DFT results

Bi₂SSc₂Se₄Te [C2/m] / r2SCAN+rVV10 / density: 5.988 g/cm³ / mean distance to the nearest neighbour: 2.746 Å / lattice constant a: 19.36 Å / lattice constant b: 4.028 Å / lattice constant c: 7.038 Å / β of the conventional cell: 96.38 °
F₄O₂OsRb₂ [C2/m] / HSE06 / density: 5.029 g/cm³ / β of the conventional cell: 91.81 °
S₄SeSn₄ [I4/m] / r2SCAN / density: 4.980 g/cm³ / mean distance to the nearest neighbour: 2.690 Å / lattice constant a: 9.016 Å / lattice constant c: 5.595 Å / mean distance from S to its 4 nearest neighbours: 2.779 Å / mean distance from Se to its 4 nearest neighbours: 2.827 Å
Ga₂InRh₈Ti₂Zn₃ [I4/mmm] / r2SCAN / density: 10.12 g/cm³ / mean distance to the nearest neighbour: 2.613 Å / lattice constant a: 6.051 Å / lattice constant c: 12.28 Å / mean distance from Zn to its 8 nearest neighbours: 2.621 Å / mean distance from In to its 8 nearest neighbours: 2.670 Å
Cu₄Hg₂SSeSn₂Te₆ [Cm] / r2SCAN / density: 6.477 g/cm³ / mean distance to the nearest neighbour: 2.511 Å / lattice constant a: 12.07 Å / lattice constant b: 8.673 Å / lattice constant c: 8.665 Å / β of the conventional cell: 90.50 °
Ge₂IrNi₆RuSi₆ [R3] / r2SCAN / density: 8.313 g/cm³ / mean distance to the nearest neighbour: 2.384 Å / lattice constant a: 6.420 Å / lattice constant c: 16.10 Å / mean distance from Ru to its 13 nearest neighbours: 2.636 Å / mean distance from Ir to its 13 nearest neighbours: 2.654 Å
AlHf₄InPt₄Sb₂ [I4̄] / r2SCAN / density: 12.48 g/cm³ / mean distance to the nearest neighbour: 2.688 Å / lattice constant a: 6.294 Å / lattice constant c: 12.62 Å / mean distance from In to its 10 nearest neighbours: 2.988 Å / mean distance from Al to its 10 nearest neighbours: 2.939 Å
Al₅As₄InSb₂ [Pm] / r2SCAN / density: 4.243 g/cm³ / mean distance to the nearest neighbour: 2.515 Å / lattice constant a: 7.234 Å / lattice constant b: 4.185 Å / lattice constant c: 10.25 Å / β of the conventional cell: 90.10 °
GaHfSi₂Ti [Cm] / r2SCAN / density: 7.366 g/cm³ / mean distance to the nearest neighbour: 2.519 Å / mean distance from Hf to its 8 nearest neighbours: 2.767 Å / mean distance from Ti to its 8 nearest neighbours: 2.735 Å
Ga₂In₂Sb₂Te₉ [C2/m] / rev-vdW-DF2 / density: 6.063 g/cm³ / mean distance to the nearest neighbour: 2.799 Å / lattice constant a: 21.34 Å / lattice constant b: 4.250 Å / lattice constant c: 14.35 Å / β of the conventional cell: 132.2 °
Ni5S7O [Cm] / r2SCAN / density: 4.577 g/cm³ / mean distance to the nearest neighbour: 2.126 Å / lattice constant a: 10.66 Å / lattice constant b: 6.405 Å / lattice constant c: 5.733 Å / β of the conventional cell: 98.40 °
AsBa₄La₄Sb₃ [Amm2] / r2SCAN / density: 5.710 g/cm³ / mean distance to the nearest neighbour: 3.396 Å / lattice constant a: 7.009 Å / lattice constant b: 7.015 Å / lattice constant c: 18.28 Å / mean distance from Sb to its 9 nearest neighbours: 3.535 Å
GeIn₄Pb₃Te₄ [Pm] / r2SCAN+D3(BJ) / density: 6.358 g/cm³ / mean distance to the nearest neighbour: 2.797 Å / lattice constant a: 7.763 Å / lattice constant b: 4.454 Å / lattice constant c: 12.84 Å / β of the conventional cell: 101.7 °
Co₃PtZn₅ [Imm2] / PBEsol / density: 10.43 g/cm³ / mean distance to the nearest neighbour: 2.538 Å / lattice constant a: 3.694 Å / lattice constant b: 7.728 Å / lattice constant c: 7.794 Å / mean distance from Zn to its 12 nearest neighbours: 2.595 Å
Cd₃PbSSe₃ [Cm] / r2SCAN / density: 5.850 g/cm³ / mean distance to the nearest neighbour: 2.630 Å / lattice constant a: 15.43 Å / lattice constant b: 4.391 Å / lattice constant c: 7.191 Å / β of the conventional cell: 108.6 °
Ge₂HfO₈Zr [P1̄] / r2SCAN / density: 6.883 g/cm³ / mean distance to the nearest neighbour: 1.919 Å / lattice constant a: 4.648 Å / lattice constant b: 5.493 Å / lattice constant c: 5.508 Å / mean distance from Zr to its 6 nearest neighbours: 2.091 Å
PdTa₄V₄ [Cm] / r2SCAN / density: 12.25 g/cm³ / mean distance to the nearest neighbour: 2.654 Å / lattice constant a: 13.19 Å / lattice constant b: 3.209 Å / lattice constant c: 9.316 Å / β of the conventional cell: 134.7 °
LaYO3 [Pmn21] / HSE06 / density: 6.420 g/cm³ / mean distance to the nearest neighbour: 2.303 Å / lattice constant a: 3.440 Å / lattice constant b: 6.134 Å / lattice constant c: 13.52 Å / mean distance from Y to its 7 nearest neighbours: 2.440 Å
Nb3MoAs6 [Cm] / r2SCAN / density: 7.271 g/cm³ / mean distance to the nearest neighbour: 2.552 Å / lattice constant a: 13.69 Å / lattice constant b: 3.349 Å / lattice constant c: 9.909 Å / β of the conventional cell: 124.1 °
AlGa₃Li₄Pt₄Ti₄ [I4mm] / r2SCAN / density: 8.519 g/cm³ / mean distance to the nearest neighbour: 2.622 Å / lattice constant a: 6.528 Å / lattice constant c: 11.30 Å / mean distance from Ga to its 10 nearest neighbours: 2.733 Å / mean distance from Al to its 10 nearest neighbours: 2.730 Å
AlN [P-6m2] / r2SCAN+rVV10 / density: 2.872 g/cm³ / mean distance to the nearest neighbour: 1.806 Å / mean distance from Al to its 3 nearest neighbours: 1.806 Å [measured: AlN (wurtzite, P63mc): density = 3.26 g/cm³ (300 K)]
Hf₂PSSe [P1] / r2SCAN+D3(BJ) / density: 7.886 g/cm³ / mean distance to the nearest neighbour: 2.567 Å / lattice constant a: 6.333 Å / lattice constant b: 6.333 Å / lattice constant c: 9.311 Å / mean distance from Se to its 3 nearest neighbours: 2.654 Å
GaMnNiV [F4̄3m] / r2SCAN / density: 8.237 g/cm³ / mean distance to the nearest neighbour: 2.485 Å / mean distance from Mn to its 8 nearest neighbours: 2.485 Å / mean distance from Ni to its 8 nearest neighbours: 2.485 Å
AgCl₃Rb [C2/c] / r2SCAN / density: 3.345 g/cm³ / mean distance to the nearest neighbour: 2.553 Å / lattice constant a: 16.05 Å / lattice constant b: 4.390 Å / lattice constant c: 9.966 Å / β of the conventional cell: 122.0 °
GeHfO₈SiSn [Imm2] / PBEsol / density: 6.931 g/cm³ / mean distance to the nearest neighbour: 1.861 Å / lattice constant a: 6.415 Å / lattice constant b: 6.520 Å / lattice constant c: 6.024 Å / mean distance from Sn to its 6 nearest neighbours: 2.050 Å
Ga₄Hf₃Mg₄Rh₄Zr [P4̄3m] / r2SCAN / density: 8.776 g/cm³ / mean distance to the nearest neighbour: 2.774 Å / lattice constant a: 6.444 Å / mean distance from Hf to its 8 nearest neighbours: 2.781 Å / mean distance from Zr to its 8 nearest neighbours: 2.821 Å
ordered RaI₀.₅Br₃.₅ [P1] / r2SCAN / density: 5.070 g/cm³ / mean distance to the nearest neighbour: 2.898 Å / lattice constant a: 5.545 Å / lattice constant b: 8.331 Å / lattice constant c: 8.740 Å / mean distance from I to its nearest neighbour: 2.608 Å
Ga₂GeIn₂SnTe₆ [Amm2] / r2SCAN / density: 6.367 g/cm³ / mean distance to the nearest neighbour: 2.942 Å / lattice constant c: 18.83 Å / mean distance from Ge to its 5 nearest neighbours: 2.983 Å / mean distance from Sn to its 5 nearest neighbours: 3.031 Å
Al₅CoNiTi₄ [Pm] / r2SCAN / density: 4.382 g/cm³ / mean distance to the nearest neighbour: 2.506 Å / lattice constant a: 6.799 Å / lattice constant b: 2.969 Å / lattice constant c: 8.360 Å / β of the conventional cell: 94.39 °
S₂TeZn₃ [Cmc2₁] / HSE06 / density: 4.743 g/cm³ / mean distance to the nearest neighbour: 2.408 Å / lattice constant a: 12.00 Å / lattice constant b: 6.910 Å / lattice constant c: 6.549 Å / mean distance from Te to its 4 nearest neighbours: 2.639 Å
CsPbInBr5Cl [P1] / PBEsol / density: 4.075 g/cm³ / mean distance to the nearest neighbour: 2.754 Å / lattice constant a: 7.302 Å / lattice constant b: 7.370 Å / lattice constant c: 7.699 Å / mean distance from Cl to its nearest neighbour: 2.539 Å
ordered Sr₀.₅Ca₀.₅Ag₂ [C2] / r2SCAN / density: 6.359 g/cm³ / mean distance to the nearest neighbour: 2.936 Å / mean distance from Ca to its 16 nearest neighbours: 3.509 Å / mean distance from Sr to its 16 nearest neighbours: 3.519 Å